Within HSE06 (relaxed in HSE06), oxygen interstitial in a-InGaZnO4 (site with a peroxo bridge for q = 0, linking two Ga (1.91, 2.08 Å) on one O to Zn (2.00 Å) and In (2.17 Å) on the other) (remark: a learned potential made the glass; not checked against measurements, and a related check on crystals missed; one site in one model; a lower form of another sort isn't counted) is found to have a transition level ε(0/-) measured down from the CBM of 0.48 eV and a transition level ε(0/-) measured from the VBM of 1.96 eV.